First-principles data

r²SCAN gives cubic ordered Au2Zn0.5Cd0.5O4 (space group F-43m, no. 216) an atomic volume of 13.6 Å3/atom. r²SCAN predicts that trigonal MgHg5SeTe5 (space group P3m1, no. 156) (-1.5% [1-100] uniaxial strain) has an atomic volume of 33.9 Å3/atom. PET-OMat-S (machine-learned potential) predicts that Be3Zn3S4Te2 (space group P3m1) has an atomic volume of 20.1 Å3/atom. r²SCAN predicts that cubic CaSnS3 (calcium tin sulfide) (space group Pm-3m, no. 221) (pressure: 12 GPa) has an atomic volume of 21.4 Å3/atom.